With r2SCAN+rVV10, we obtain for t-phase HfO2 (P42/nmc) with 6.25% Al (cation-site basis) and 1.56% compensating O vacancies (O-site basis) (in-plane lattice fixed to the polar phase's (111) plane at +3% biaxial strain, most stable orientation of this phase, one Hf30Al2O63 special quasirandom structure) (remark: the tetragonal cell is distorted, and is tetragonal only on average) a density of 9.908 g/cm³ and an effective polar phonon frequency of 215 cm-1.